Computed values

| Compound | Symmetry | System | Method | Remark | Electron affinity χ [eV] | measured |
|---|---|---|---|---|---|---|
| In$_{2}$SeS (1 0 0) surface | No. 31 | 8.1 Å thin film | RPBE | - | 4.29 | - |
| CdTiCl6 | - | Nb substituting for Ti in a sheet, 1 in 4 | HSE06 | - | 5.37 | - |
| InGaSSe | R3m | sheet, 2 layers | r²SCAN+D3(BJ) | doubtful | 4.76 | - |
| WZ indium phosphide (11-20) surface | - | 8.3 Å thin film | PBEsol | - | 3.88 | InP (F-43m): electron affinity = 4.38 eV (p-type) |
| Na$_{4}$SSe (1 0 1) surface | No. 123 | 11.5 Å thin film | PBE+D3(BJ) | - | 1.74 | - |
| BN | F-43m | (110) surface, 14.0 Å film | RPBE | - | 4.02 | BN (cubic, F-43m): electron affinity = -0.3 eV |
| MgScGaO4 | R3m | (11-20) surface, 6.6 Å film | HSE06 | - | 2.15 | - |
| SnSi$_{3}$ (11-20) surface | No. 156 | 4.0 Å layer with hydrogen surface passivation | PBE | - | 2.70 | - |
| Si$_{3}$H | - | 2D sheet, outermost H replaced by F | r2SCAN | - | 5.66 | - |
| RbAuBr$_{3}$ (0 1 0) surface | No. 12 | 14.9 Å thin film | PBE | - | 5.46 | - |
| Si$_{2}$AsP | - | 2D sheet | HSE06 | doubtful | 3.58 | - |
| zinc blende ZnTe (1 1 0) surface | - | 10.9 Å thin film | HSE06@PBE | - | 3.30 | ZnTe (cubic, F-43m): electron affinity = 3.53 eV (298 K) |
| Bi2O2Se | I4/mmm | (101) surface, 3.7 Å film | PBEsol | - | 3.44 | - |
| GeSiO4 | Pmn21 | (100) surface, 8.3 Å film | r2SCAN | - | 5.50 | - |
| ZrPtSi | F-43m | (110) surface, 10.7 Å film | LDA | - | 4.01 | - |
| Al$_{2}$B$_{2}$As$_{3}$Sb (0 1 0) surface | No. 8 | 9.3 Å thin film | HSE06 | - | 4.16 | - |